| formula | symmetry | functional | result |
|---|---|---|---|
| Ba4TaP4 | P42/nmc | r2SCAN+rVV10 | elastic tensor component C11 59.4 GPa; elastic tensor component C12 44.5 GPa; elastic tensor component C13 28.3 GPa; elastic tensor component C33 74.4 GPa; elastic tensor component C44 17.4 GPa; elastic tensor component C66 32.1 GPa |
| Sc3Mg2Cu3 | Immm | DFT (r2SCAN) | elastic tensor component C44 27.8 GPa; elastic tensor component C55 49.3 GPa; elastic tensor component C66 43.0 GPa |